Relaxed structures from a DFT study of interstitial Al at the C core of the basal 30° Shockley partial in SiC (P63mc)

They can include metastable forms and reference structures, such as a clean host or a free molecule. Learned potentials proposed many of the starting structures, and made any amorphous part.

The defect in the dipole's cell (AlC448Si448, charge -2, net moment 1 μB), relaxed in r2SCAN:
897
Lattice="19.1785 -20.1684 -0.681 18.2296 20.1684 0.7312 0 0 12.3107" pbc="T T T"
Si 20.818 -2.2 0.135
C 15.427 -0.329 0.082
Si 11.85 0.291 0.106
C 17.262 -17.956 0.191
Si 20.831 -17.334 0.196
C 20.898 -5.354 0.244
Si 19.105 -4.728 0.229
C 19.055 -2.834 0.159
C 24.433 -2.801 0.187
Si 15.496 -2.216 0.186
Si 26.208 -2.138 0.199
C 10.159 -0.385 0.16
C 15.55 -15.433 0.286
C 20.885 -15.442 0.252
Si 19.114 -14.809 0.261
C 19.141 -12.913 0.293
C 24.502 -12.927 0.324
Si 15.585 -12.286 0.324
Si 20.929 -12.293 0.295
C 15.593 -10.403 0.323
C 20.933 -10.4 0.306
Si 17.37 -9.771 0.302
Si 22.717 -9.767 0.328
C 17.363 -7.879 0.284
C 22.707 -7.863 0.321
Si 15.583 -7.257 0.296
Si 20.919 -7.246 0.286
C 15.566 -5.375 0.266
Si 13.784 -4.749 0.303
Si 24.473 -4.698 0.281
C 13.754 -2.864 0.259
C 13.805 -12.902 0.363
C 10.258 -10.39 0.424
C 26.289 -10.403 0.394
Si 12.038 -9.77 0.372
C 12.034 -7.892 0.351
Si 10.253 -7.28 0.407
Si 26.285 -7.213 0.398
C 10.249 -5.419 0.407
C 26.281 -5.299 0.363
Si 10.224 -2.251 0.376
Si 28.073 -9.769 0.462
C 28.067 -7.853 0.484
Si 8.483 -4.778 0.492
Si 29.894 -4.699 0.547
C 8.481 -2.912 0.543
C 31.672 -5.349 0.599
C 29.938 -2.801 0.605
Si 4.986 -2.219 0.634
C 3.205 -2.849 0.655
Si 31.751 -2.191 0.69
C 5.038 -0.33 0.717
C 31.876 -0.296 0.836
Si 3.306 0.31 0.758
Si 35.413 0.321 0.834
Si 8.628 0.266 0.907
Si 30.141 0.345 0.911
C 3.412 2.201 0.875
C 30.201 2.243 1.026
Si 7.048 2.793 0.972
Si 33.736 2.847 0.961
C 7.088 4.693 1.018
Si 5.307 5.335 0.976
C 8.839 2.156 1.093
Si 28.481 2.973 1.143
Si 32.017 5.377 1.069
C 10.7 7.231 1.149
Si 7.117 7.856 1.053
C 28.492 4.828 1.163
Si 10.713 5.318 1.161
Si 26.712 5.422 1.241
C 26.71 7.298 1.231
Si 12.479 7.858 1.223
Si 28.489 7.908 1.171
C 12.469 9.761 1.227
Si 24.928 10.402 1.223
C 24.928 12.28 1.213
C 25.003 2.252 1.317
C 12.515 4.706 1.282
C 23.187 4.753 1.324
Si 16.081 5.351 1.342
Si 21.408 5.373 1.347
C 16.058 7.25 1.296
C 21.387 7.264 1.313
Si 17.83 7.876 1.311
Si 23.156 7.897 1.285
C 17.82 9.766 1.296
C 23.151 9.775 1.264
Si 14.251 10.392 1.269
Si 19.597 10.398 1.293
C 14.254 12.294 1.286
C 19.602 12.291 1.296
Si 12.472 12.923 1.253
Si 17.827 12.915 1.308
Si 23.158 12.909 1.262
C 17.848 14.804 1.336
C 23.168 14.787 1.288
Si 16.078 15.438 1.338
Si 21.406 15.43 1.329
Si 25.076 0.352 1.439
C 14.37 2.198 1.436
C 19.718 2.216 1.435
Si 12.55 2.806 1.379
Si 17.928 2.837 1.438
Si 23.228 2.865 1.374
C 17.873 4.728 1.369
C 16.124 17.333 1.398
Si 17.915 17.963 1.412
C 23.348 -0.298 1.529
Si 19.809 0.32 1.541
C 17.988 19.858 1.487
C 18.064 -0.32 1.583
Si 14.489 0.3 1.592
C 19.916 -17.958 1.718
Si 18.16 -17.327 1.738
C 16.394 -2.844 1.731
C 21.733 -2.824 1.696
Si 18.148 -2.208 1.687
Si 23.502 -2.183 1.691
C 12.758 -0.343 1.659
C 18.211 -15.438 1.795
Si 16.445 -14.803 1.824
Si 21.79 -14.815 1.803
C 21.817 -12.915 1.834
Si 18.252 -12.289 1.836
C 18.26 -10.401 1.841
Si 20.04 -9.769 1.841
C 14.699 -7.884 1.844
C 20.031 -7.872 1.827
Si 18.247 -7.251 1.817
C 18.226 -5.365 1.78
C 23.583 -5.336 1.822
Si 16.438 -4.735 1.79
Si 21.783 -4.719 1.777
C 27.207 -2.721 1.819
Si 12.838 -2.226 1.787
C 16.47 -12.911 1.855
Si 12.924 -12.271 1.913
Si 23.609 -12.298 1.859
C 12.929 -10.396 1.904
C 23.611 -10.397 1.876
Si 14.704 -9.769 1.865
Si 25.396 -9.763 1.923
C 25.388 -7.848 1.926
Si 12.919 -7.264 1.877
Si 23.599 -7.233 1.865
C 12.908 -5.391 1.857
Si 11.13 -4.761 1.918
Si 27.191 -4.655 1.907
C 11.107 -2.892 1.903
Si 9.366 -9.768 1.972
C 9.363 -7.894 1.956
Si 7.588 -7.274 2.013
Si 28.966 -7.224 2.04
C 7.589 -5.408 2.031
C 28.975 -5.316 2.055
Si 5.829 -4.754 2.094
Si 7.619 -2.253 2.109
Si 29.051 -2.16 2.146
Si 32.579 -4.722 2.162
C 5.841 -2.87 2.15
C 32.628 -2.824 2.228
Si 2.334 -2.21 2.205
Si 34.427 -2.201 2.265
C 7.615 -0.375 2.253
C 2.39 -0.316 2.277
Si 0.649 0.319 2.308
Si 5.918 0.293 2.278
Si 27.636 0.551 2.349
C 34.514 -0.305 2.364
Si 32.759 0.33 2.402
Si 4.325 2.824 2.436
C 29.274 -0.293 2.456
C 6.087 2.181 2.458
C 32.842 2.22 2.496
C 4.385 4.718 2.497
Si 31.092 2.863 2.567
C 31.125 4.751 2.615
Si 8.008 5.307 2.582
C 8.011 7.225 2.6
C 27.622 2.37 2.706
Si 9.795 2.737 2.662
C 9.803 4.664 2.661
Si 29.371 5.421 2.694
C 29.378 7.296 2.702
Si 9.797 7.852 2.674
C 9.788 9.762 2.693
Si 25.854 2.919 2.827
C 25.83 4.791 2.799
Si 13.4 5.333 2.825
Si 24.057 5.398 2.847
C 13.382 7.239 2.779
C 24.046 7.282 2.821
Si 15.158 7.867 2.823
Si 20.496 7.884 2.849
Si 25.82 7.906 2.776
C 15.147 9.763 2.814
C 20.488 9.769 2.83
C 25.817 9.778 2.754
Si 11.571 10.394 2.756
Si 16.927 10.394 2.833
Si 22.263 10.402 2.807
C 11.57 12.304 2.778
C 16.932 12.292 2.843
C 22.266 12.287 2.804
Si 15.152 12.915 2.833
Si 20.494 12.913 2.835
C 11.636 2.171 2.904
C 22.365 2.229 2.933
C 15.2 4.718 2.885
C 20.534 4.736 2.898
Si 18.75 5.361 2.898
C 18.726 7.256 2.857
C 15.176 14.809 2.863
C 20.51 14.798 2.863
Si 18.744 15.434 2.884
C 18.782 17.327 2.94
C 26.057 -0.247 2.993
Si 22.451 0.335 3.049
C 17.049 2.208 2.987
Si 15.244 2.823 2.967
Si 20.585 2.847 2.957
C 15.4 -0.329 3.149
C 20.708 -0.313 3.095
Si 17.146 0.311 3.102
C 19.055 -2.835 3.238
Si 20.816 -2.2 3.214
Si 11.778 0.265 3.168
C 17.263 -17.955 3.27
Si 20.819 -17.33 3.272
C 20.879 -15.439 3.331
Si 19.111 -14.807 3.34
C 15.561 -5.373 3.343
C 20.898 -5.355 3.322
Si 19.105 -4.729 3.307
C 13.736 -2.857 3.329
C 24.45 -2.788 3.264
Si 15.483 -2.216 3.259
Si 26.236 -2.118 3.283
C 15.551 -15.433 3.363
C 13.806 -12.902 3.441
C 19.139 -12.912 3.37
C 24.5 -12.925 3.401
Si 15.585 -12.285 3.402
Si 20.926 -12.291 3.373
C 15.593 -10.402 3.4
C 20.932 -10.399 3.384
Si 12.037 -9.768 3.449
Si 17.369 -9.77 3.38
Si 22.716 -9.766 3.407
C 12.034 -7.89 3.427
C 17.362 -7.878 3.361
C 22.706 -7.864 3.4
Si 15.58 -7.255 3.373
Si 20.919 -7.246 3.365
C 26.283 -5.299 3.439
Si 13.776 -4.744 3.377
Si 24.479 -4.691 3.358
C 10.199 -0.473 3.399
C 10.258 -10.389 3.501
C 26.289 -10.403 3.472
Si 28.072 -9.768 3.54
Si 10.256 -7.271 3.48
Si 26.286 -7.213 3.475
C 10.253 -5.404 3.478
Si 10.225 -2.249 3.469
C 28.067 -7.853 3.561
Si 8.48 -4.785 3.558
Si 29.893 -4.7 3.63
C 8.474 -2.928 3.599
C 31.671 -5.349 3.678
C 3.195 -2.853 3.729
C 29.934 -2.802 3.696
Si 4.97 -2.228 3.705
Si 8.633 0.242 3.709
Si 31.746 -2.187 3.775
C 4.988 -0.337 3.777
Si 3.273 0.312 3.83
C 31.857 -0.292 3.933
Si 35.416 0.322 3.914
C 3.394 2.203 3.947
Si 30.101 0.353 4.006
Si 7.031 2.787 4.032
Si 33.737 2.848 4.04
C 8.809 2.126 4.091
C 30.205 2.241 4.11
C 7.08 4.689 4.091
Si 5.302 5.336 4.053
Si 32.018 5.377 4.147
Si 7.115 7.856 4.133
Si 28.475 2.929 4.23
C 28.487 4.804 4.245
Si 10.702 5.299 4.231
C 10.695 7.219 4.221
Si 28.488 7.91 4.248
Si 26.714 5.417 4.319
C 26.711 7.295 4.308
Si 12.476 7.853 4.301
C 12.467 9.758 4.305
C 23.15 9.774 4.341
Si 14.25 10.39 4.347
Si 24.927 10.4 4.3
C 24.926 12.277 4.29
Si 12.472 12.923 4.331
Si 23.156 12.906 4.338
C 25.003 2.261 4.392
Si 12.528 2.792 4.447
Si 23.229 2.866 4.45
C 12.508 4.695 4.356
C 17.874 4.727 4.444
C 23.186 4.754 4.402
Si 16.081 5.349 4.419
Si 21.408 5.373 4.424
C 16.058 7.249 4.373
C 21.387 7.264 4.39
Si 17.83 7.876 4.389
Si 23.155 7.897 4.362
C 17.82 9.766 4.374
Si 19.597 10.398 4.371
C 14.253 12.293 4.363
C 19.602 12.29 4.375
Si 17.827 12.914 4.386
C 17.848 14.803 4.415
C 23.164 14.783 4.363
Si 16.078 15.438 4.416
Si 21.402 15.427 4.405
Si 25.115 0.369 4.5
C 14.357 2.194 4.51
C 19.717 2.215 4.51
Si 17.926 2.835 4.511
C 16.125 17.333 4.476
Si 17.915 17.963 4.491
C 23.367 -0.289 4.59
Si 19.805 0.319 4.615
C 17.989 19.859 4.571
C 12.749 -0.347 4.738
C 18.058 -0.322 4.654
Si 14.478 0.296 4.67
C 19.923 -17.959 4.802
Si 18.163 -17.329 4.82
C 16.391 -2.845 4.803
C 21.737 -2.821 4.771
Si 18.145 -2.209 4.762
Si 23.507 -2.175 4.764
C 18.212 -15.439 4.874
Si 16.446 -14.804 4.903
Si 21.791 -14.815 4.881
C 16.47 -12.911 4.933
C 21.816 -12.915 4.911
Si 18.253 -12.289 4.915
Si 23.609 -12.299 4.937
C 18.26 -10.402 4.919
Si 14.705 -9.77 4.943
Si 20.04 -9.77 4.92
C 14.699 -7.885 4.921
C 20.031 -7.873 4.905
Si 18.247 -7.252 4.894
Si 23.599 -7.233 4.942
C 12.907 -5.394 4.933
C 18.225 -5.365 4.857
C 23.584 -5.336 4.897
Si 16.436 -4.735 4.865
Si 21.785 -4.718 4.853
C 27.198 -2.731 4.9
Si 12.833 -2.227 4.867
Si 12.925 -12.271 4.989
C 12.929 -10.396 4.981
C 23.611 -10.398 4.954
Si 9.367 -9.768 5.047
Si 25.396 -9.763 5.001
C 9.364 -7.894 5.029
C 25.389 -7.848 5.004
Si 12.919 -7.266 4.954
Si 11.129 -4.768 5.005
Si 27.188 -4.659 4.986
C 11.103 -2.903 5.005
Si 7.587 -7.277 5.089
Si 28.965 -7.227 5.119
C 7.587 -5.413 5.104
C 28.973 -5.321 5.134
Si 7.603 -2.29 5.134
C 7.553 -0.421 5.072
Si 5.824 -4.762 5.169
Si 32.581 -4.724 5.239
C 5.829 -2.882 5.22
Si 29.021 -2.148 5.225
C 32.633 -2.827 5.304
Si 2.34 -2.21 5.288
Si 34.43 -2.201 5.343
Si 5.88 0.286 5.308
C 2.404 -0.316 5.37
C 34.522 -0.306 5.441
Si 0.657 0.318 5.395
C 29.161 -0.262 5.516
Si 32.771 0.331 5.472
C 6.062 2.171 5.513
Si 4.315 2.821 5.506
C 32.846 2.222 5.574
Si 31.096 2.865 5.641
C 4.384 4.716 5.574
Si 9.766 2.727 5.697
C 9.794 4.65 5.731
C 31.126 4.753 5.692
Si 8.004 5.298 5.658
C 8.01 7.221 5.677
Si 9.797 7.847 5.749
C 27.593 2.373 5.78
Si 29.372 5.423 5.764
C 29.378 7.298 5.776
C 9.787 9.759 5.768
C 25.817 9.778 5.832
Si 11.57 10.392 5.834
Si 25.84 2.929 5.901
C 25.825 4.798 5.878
Si 13.395 5.324 5.902
Si 24.054 5.401 5.924
C 13.381 7.233 5.855
C 18.726 7.255 5.934
C 24.044 7.284 5.899
Si 15.156 7.864 5.9
Si 20.496 7.884 5.927
Si 25.819 7.906 5.853
C 15.146 9.761 5.892
C 20.488 9.769 5.908
Si 16.926 10.393 5.911
Si 22.263 10.402 5.885
C 11.569 12.303 5.856
C 16.932 12.291 5.921
C 22.266 12.287 5.884
Si 15.153 12.915 5.911
Si 20.495 12.913 5.914
C 15.177 14.807 5.941
C 20.511 14.798 5.943
C 25.95 -0.285 6.049
C 11.616 2.159 5.984
C 22.367 2.229 6.01
Si 15.25 2.82 6.035
Si 20.584 2.846 6.034
C 15.2 4.715 5.959
C 20.535 4.735 5.975
Si 18.75 5.36 5.975
Si 18.746 15.435 5.963
C 18.784 17.328 6.02
Si 22.46 0.335 6.117
Si 27.59 0.555 6.143
C 17.054 2.206 6.058
C 15.412 -0.334 6.217
C 20.713 -0.312 6.169
Si 11.772 0.268 6.232
Si 17.151 0.31 6.175
C 17.265 -17.957 6.35
C 19.055 -2.835 6.313
C 24.434 -2.801 6.343
Si 15.487 -2.219 6.333
Si 20.818 -2.2 6.29
Si 20.839 -17.336 6.357
C 15.551 -15.434 6.442
C 20.888 -15.444 6.411
Si 19.116 -14.811 6.419
C 19.141 -12.914 6.449
C 17.363 -7.88 6.439
Si 20.919 -7.246 6.442
C 15.564 -5.376 6.42
C 20.898 -5.355 6.399
Si 19.105 -4.729 6.384
Si 24.474 -4.698 6.437
C 13.743 -2.868 6.4
Si 26.209 -2.138 6.355
Si 8.422 0.262 6.439
C 13.806 -12.903 6.519
C 24.5 -12.929 6.477
Si 15.585 -12.286 6.48
Si 20.929 -12.294 6.453
C 15.593 -10.403 6.478
C 20.933 -10.401 6.463
C 26.289 -10.404 6.549
Si 12.038 -9.77 6.526
Si 17.37 -9.771 6.458
Si 22.717 -9.768 6.486
C 12.035 -7.893 6.505
C 22.707 -7.864 6.478
Si 15.582 -7.257 6.451
C 26.281 -5.3 6.518
Si 13.78 -4.751 6.451
C 10.258 -10.389 6.579
Si 28.072 -9.771 6.618
C 28.067 -7.854 6.639
Si 10.254 -7.281 6.557
Si 26.285 -7.214 6.554
C 10.249 -5.42 6.555
Si 8.478 -4.794 6.629
Si 10.213 -2.288 6.563
C 10.12 -0.438 6.648
Si 29.894 -4.699 6.702
C 8.467 -2.935 6.652
C 31.672 -5.349 6.755
C 3.209 -2.849 6.809
C 29.938 -2.801 6.761
Si 4.992 -2.223 6.788
Si 31.751 -2.192 6.846
C 5.061 -0.333 6.88
Si 3.322 0.307 6.922
C 31.876 -0.296 6.992
Si 35.416 0.321 6.995
C 8.712 2.066 7.035
C 3.424 2.198 7.038
Si 30.141 0.345 7.066
Si 7.018 2.787 7.088
Si 33.738 2.846 7.118
Si 5.309 5.332 7.132
C 30.201 2.243 7.182
C 7.083 4.687 7.17
Si 32.018 5.377 7.225
Si 7.116 7.852 7.211
Si 28.481 2.973 7.298
C 28.492 4.828 7.319
Si 10.697 5.288 7.315
C 10.698 7.219 7.291
Si 28.489 7.908 7.326
C 12.51 4.684 7.432
Si 26.712 5.422 7.397
C 16.057 7.246 7.45
C 26.71 7.298 7.386
Si 12.474 7.851 7.375
Si 23.156 7.897 7.441
C 12.468 9.758 7.381
C 23.151 9.775 7.42
Si 14.249 10.389 7.424
Si 19.597 10.398 7.449
Si 24.928 10.401 7.379
C 14.254 12.293 7.441
C 24.929 12.279 7.371
Si 12.472 12.922 7.409
Si 23.158 12.907 7.418
C 23.168 14.784 7.445
C 25.002 2.252 7.473
Si 12.552 2.776 7.536
Si 23.227 2.865 7.53
C 17.873 4.726 7.521
C 23.187 4.753 7.48
Si 16.079 5.346 7.495
Si 21.407 5.372 7.502
C 21.387 7.264 7.468
Si 17.829 7.874 7.467
C 17.82 9.765 7.452
C 19.602 12.291 7.453
Si 17.827 12.914 7.464
C 17.849 14.804 7.494
Si 16.079 15.438 7.495
Si 21.407 15.429 7.484
Si 25.075 0.352 7.594
C 14.382 2.188 7.572
C 19.716 2.215 7.587
Si 17.924 2.834 7.587
C 16.126 17.333 7.555
Si 17.917 17.963 7.571
C 18.061 -0.321 7.73
C 23.347 -0.298 7.684
Si 14.496 0.291 7.73
Si 19.807 0.319 7.692
C 17.991 19.858 7.654
Si 18.146 -2.209 7.839
Si 23.502 -2.183 7.846
C 12.768 -0.372 7.792
C 19.929 -17.962 7.879
Si 18.168 -17.331 7.897
C 18.225 -5.365 7.934
Si 16.437 -4.736 7.943
Si 21.783 -4.719 7.932
C 16.391 -2.845 7.881
C 21.733 -2.824 7.851
Si 12.844 -2.248 7.935
C 18.215 -15.441 7.952
Si 16.448 -14.805 7.981
Si 21.803 -14.824 7.961
C 16.471 -12.912 8.01
C 21.822 -12.922 7.99
Si 18.254 -12.291 7.992
Si 23.614 -12.306 8.016
C 18.26 -10.403 7.996
C 23.612 -10.402 8.033
Si 14.705 -9.772 8.021
Si 20.04 -9.77 7.997
C 14.701 -7.887 7.999
C 20.031 -7.873 7.982
Si 12.922 -7.271 8.032
Si 18.247 -7.252 7.972
Si 23.599 -7.233 8.021
C 12.913 -5.401 8.011
C 23.583 -5.336 7.978
C 27.206 -2.721 7.974
Si 12.924 -12.272 8.068
C 12.929 -10.396 8.059
Si 9.366 -9.768 8.126
Si 25.397 -9.765 8.078
C 9.365 -7.894 8.11
C 25.388 -7.849 8.082
Si 11.134 -4.794 8.076
Si 27.191 -4.656 8.063
C 11.113 -2.936 8.072
C 7.723 -0.412 8.094
Si 7.59 -7.272 8.17
Si 28.966 -7.226 8.195
C 7.594 -5.402 8.187
C 28.975 -5.317 8.21
Si 5.833 -4.754 8.248
Si 7.636 -2.265 8.204
Si 32.579 -4.722 8.317
C 5.854 -2.871 8.302
Si 29.05 -2.16 8.301
Si 9.487 0.127 8.33
C 32.628 -2.824 8.384
Si 2.349 -2.21 8.365
Si 34.427 -2.201 8.421
C 2.422 -0.317 8.446
Si 6.045 0.285 8.424
C 34.513 -0.306 8.521
Si 0.67 0.316 8.471
Si 27.635 0.551 8.504
C 29.273 -0.293 8.611
Si 32.758 0.33 8.558
C 6.149 2.164 8.626
Si 4.367 2.806 8.602
C 32.842 2.22 8.652
Si 31.092 2.863 8.722
C 4.402 4.703 8.655
Si 8.026 5.29 8.738
Al 9.83 2.652 8.819
C 9.802 4.696 8.814
C 31.125 4.751 8.77
Si 29.371 5.421 8.85
C 8.006 7.221 8.755
Si 9.797 7.838 8.824
C 9.789 9.756 8.846
C 27.621 2.369 8.862
C 13.38 7.234 8.93
C 29.377 7.297 8.857
Si 25.82 7.906 8.932
C 25.817 9.778 8.911
Si 11.57 10.391 8.91
C 11.57 12.302 8.933
Si 25.854 2.919 8.982
C 15.2 4.713 9.037
C 25.83 4.791 8.954
Si 13.396 5.324 8.974
Si 24.057 5.398 9.002
C 18.725 7.255 9.012
C 24.046 7.282 8.977
Si 15.154 7.864 8.976
Si 20.495 7.884 9.005
C 15.146 9.761 8.969
C 20.488 9.769 8.986
Si 16.926 10.393 8.988
Si 22.263 10.402 8.963
C 16.931 12.291 8.999
C 22.267 12.288 8.962
Si 15.152 12.915 8.989
Si 20.496 12.915 8.992
C 15.176 14.808 9.018
C 20.514 14.8 9.021
Si 18.748 15.435 9.041
C 26.056 -0.247 9.148
C 11.776 2.111 9.089
C 17.054 2.206 9.138
C 22.363 2.229 9.088
Si 15.249 2.818 9.116
Si 20.582 2.847 9.111
C 20.533 4.736 9.053
Si 18.748 5.359 9.052
C 18.791 17.329 9.098
C 20.706 -0.312 9.249
Si 22.449 0.334 9.203
C 15.412 -0.331 9.298
Si 17.154 0.311 9.252
C 17.265 -17.957 9.425
Si 20.843 -17.34 9.43
C 19.053 -2.835 9.392
C 24.45 -2.788 9.419
Si 15.489 -2.217 9.412
Si 20.815 -2.2 9.368
Si 26.236 -2.118 9.438
Si 11.961 0.258 9.363
C 15.552 -15.434 9.519
C 20.89 -15.447 9.487
Si 19.118 -14.813 9.495
C 19.143 -12.916 9.526
Si 20.93 -12.295 9.528
C 20.934 -10.402 9.539
Si 17.37 -9.771 9.535
C 17.363 -7.88 9.516
Si 15.582 -7.258 9.529
Si 20.919 -7.246 9.52
C 15.564 -5.375 9.498
C 20.897 -5.355 9.478
Si 13.78 -4.752 9.532
Si 19.104 -4.728 9.462
Si 24.48 -4.691 9.514
C 13.743 -2.864 9.483
C 13.807 -12.903 9.596
C 24.51 -12.941 9.557
Si 15.586 -12.287 9.557
C 15.593 -10.404 9.555
C 26.29 -10.404 9.628
Si 12.037 -9.769 9.605
Si 22.717 -9.769 9.563
C 12.033 -7.891 9.584
C 22.706 -7.865 9.555
Si 10.252 -7.276 9.638
Si 26.286 -7.214 9.63
C 10.249 -5.409 9.64
C 26.283 -5.3 9.594
C 10.257 -10.389 9.657
Si 28.073 -9.771 9.693
C 28.067 -7.854 9.716
Si 8.474 -4.77 9.721
Si 10.264 -2.371 9.654
C 10.336 -0.559 9.678
C 31.671 -5.349 9.833
Si 29.892 -4.7 9.784
C 8.471 -2.888 9.762
C 3.219 -2.846 9.887
C 29.933 -2.803 9.851
Si 5.008 -2.22 9.865
Si 31.745 -2.187 9.93
C 5.102 -0.332 9.945
Si 3.345 0.305 9.989
C 31.856 -0.293 10.088
Si 35.418 0.321 10.068
C 3.431 2.195 10.112
Si 30.1 0.353 10.161
Si 7.134 2.721 10.237
Si 33.738 2.847 10.194
Si 5.332 5.31 10.21
C 30.204 2.241 10.265
C 7.12 4.652 10.256
Si 32.019 5.376 10.302
Si 7.119 7.853 10.284
Si 28.475 2.929 10.385
C 28.487 4.804 10.4
Si 10.701 5.297 10.371
C 10.699 7.224 10.38
Si 28.488 7.91 10.404
C 24.93 12.282 10.448
C 8.919 2.076 10.475
C 25.002 2.261 10.547
C 12.515 4.698 10.511
Si 26.714 5.417 10.474
C 16.057 7.247 10.527
C 21.387 7.264 10.545
C 26.711 7.295 10.464
Si 12.476 7.854 10.454
Si 17.829 7.875 10.544
Si 23.156 7.897 10.518
C 12.468 9.759 10.459
C 17.82 9.765 10.529
C 23.152 9.776 10.497
Si 14.25 10.39 10.501
Si 19.597 10.398 10.526
Si 24.928 10.403 10.457
C 14.254 12.293 10.518
C 19.603 12.291 10.53
Si 12.472 12.922 10.486
Si 17.827 12.914 10.541
Si 23.159 12.91 10.496
C 23.172 14.789 10.522
Si 12.574 2.796 10.607
Si 23.228 2.866 10.605
C 17.872 4.726 10.6
C 23.186 4.754 10.557
Si 16.079 5.347 10.573
Si 21.407 5.373 10.579
C 17.849 14.804 10.57
Si 16.079 15.438 10.571
Si 21.411 15.432 10.562
C 16.127 17.333 10.631
Si 17.918 17.963 10.646
C 23.366 -0.289 10.744
Si 25.114 0.369 10.655
C 14.398 2.195 10.681
C 19.716 2.215 10.666
Si 17.925 2.835 10.668
C 17.994 19.857 10.724
C 18.059 -0.32 10.812
Si 14.533 0.3 10.839
Si 19.806 0.32 10.771
C 21.736 -2.821 10.926
Si 18.147 -2.208 10.918
Si 23.506 -2.175 10.919
C 12.823 -0.36 10.929
Si 9.232 0.24 10.884
C 19.927 -17.962 10.953
Si 18.166 -17.331 10.972
C 18.214 -15.44 11.028
Si 21.799 -14.82 11.035
Si 18.247 -7.252 11.05
C 18.225 -5.365 11.012
Si 16.438 -4.735 11.022
Si 21.784 -4.718 11.009
C 16.392 -2.843 10.961
Si 12.861 -2.243 11.035
Si 16.447 -14.805 11.058
C 16.471 -12.912 11.088
C 21.821 -12.919 11.066
Si 12.925 -12.271 11.145
Si 18.254 -12.291 11.069
Si 23.614 -12.304 11.09
C 12.929 -10.396 11.136
C 18.26 -10.402 11.074
C 23.612 -10.401 11.108
Si 14.706 -9.772 11.098
Si 20.04 -9.77 11.074
C 14.703 -7.888 11.077
C 20.031 -7.873 11.06
Si 12.924 -7.272 11.111
Si 23.599 -7.233 11.097
C 12.918 -5.403 11.092
C 23.583 -5.336 11.052
Si 27.188 -4.659 11.141
C 27.197 -2.731 11.055
Si 9.366 -9.768 11.204
Si 25.397 -9.764 11.155
C 9.364 -7.894 11.188
C 25.389 -7.848 11.159
Si 7.59 -7.269 11.248
Si 11.141 -4.797 11.172
C 11.135 -2.945 11.176
Si 28.965 -7.227 11.273
C 7.594 -5.398 11.268
C 28.973 -5.321 11.289
Si 5.833 -4.75 11.33
Si 32.581 -4.724 11.393
C 5.85 -2.868 11.388
Si 2.348 -2.21 11.439
Si 7.623 -2.241 11.36
Si 29.021 -2.148 11.38
C 32.633 -2.827 11.459
Si 34.429 -2.201 11.496
C 2.421 -0.317 11.51
Si 0.667 0.316 11.541
Si 5.983 0.293 11.52
C 7.666 -0.386 11.574
C 34.52 -0.306 11.593
Si 32.77 0.331 11.625
C 29.16 -0.262 11.672
C 6.111 2.174 11.707
C 32.845 2.221 11.728
Si 4.349 2.815 11.674
C 4.396 4.71 11.731
Si 31.095 2.865 11.796
C 31.126 4.753 11.847
Si 8.018 5.303 11.815
C 8.013 7.224 11.833
C 27.593 2.373 11.935
Si 9.827 2.791 11.947
C 9.818 4.691 11.915
Si 29.372 5.423 11.919
C 29.378 7.298 11.932
Si 9.8 7.849 11.904
C 9.789 9.761 11.925
C 25.824 4.798 12.034
C 13.382 7.24 12.011
Si 25.819 7.906 12.008
C 15.147 9.762 12.047
C 25.817 9.778 11.988
Si 11.571 10.393 11.988
Si 22.263 10.403 12.04
C 11.57 12.303 12.011
C 22.267 12.289 12.038
Si 25.839 2.929 12.056
C 15.202 4.72 12.118
C 20.534 4.736 12.131
Si 13.399 5.333 12.053
Si 18.749 5.36 12.13
Si 24.053 5.401 12.08
C 18.725 7.256 12.09
C 24.044 7.284 12.054
Si 15.157 7.866 12.055
Si 20.496 7.884 12.082
C 20.488 9.769 12.063
Si 16.927 10.394 12.066
C 16.932 12.291 12.076
Si 15.153 12.915 12.066
Si 20.495 12.915 12.068
C 15.177 14.808 12.095
C 20.514 14.8 12.096
Si 18.748 15.436 12.117
C 25.949 -0.285 12.204
C 11.668 2.184 12.152
C 17.061 2.209 12.224
C 22.367 2.229 12.166
Si 15.26 2.827 12.204
Si 20.584 2.846 12.19
C 18.789 17.329 12.173
C 20.713 -0.311 12.325
Si 17.162 0.313 12.341
Si 22.46 0.335 12.273
Si 27.59 0.555 12.298
